Calculated properties

With HSE06 on r2SCAN geometries, we obtain for Ge:Ti (Fd-3m, 3.12 at.% substitutional, N_Ti = 1.4×10²¹ cm⁻³) (periodic array of neutral dopants, at the undoped r2SCAN lattice, no spin-orbit coupling, conduction band edge taken at L) (remark: not checked against measurements) a mean energy of the second-lowest Ti d level in the conduction band (above the valence band edge) of 3.12 eV, a bottom of the second-lowest Ti d level in the conduction band (above the valence band edge) of 3.06 eV, a top of the second-lowest Ti d level in the conduction band (above the valence band edge) of 3.19 eV, a filling of the second-lowest Ti d level in the conduction band of 0.0 % and a share on Ti of the second-lowest Ti d level in the conduction band of 40 %.